Simulation summary

Compound  Symmetry  System  Method  Result
EuCu2Sn2  C2/m, monoclinic  -  HSE06  net magnetic moment μ 1.4 μ_B/atom
K2HfCl2I4  C2/m, monoclinic  -2.4% uniaxial strain along [001]  evGW@r2SCAN  calculated Eg (direct) 4.951 eV